Compound	System	Method	Remark	Lower limit of the transition-state imaginary vibrational frequency [cm^-1]
a-SiO₂ (4.1 F/nm²)	etch step (*O)SiF3 + CF4(g) → *OCF3 + SiF4(g) (CF4 breaking the last Si-O back bond; once the site has reacted with 1 HF), at the Si that starts bonded to F at 1.56, F at 1.57, F at 1.57 and O at 1.61 Å, whose 1.61 Å bond breaks, 1.45 nm² cell	r2SCAN+rVV10	one patch of a glass that a learned potential made; one site of one small amorphous model; the surface is metastable, as it has a lower form; so low a frequency is only rough	158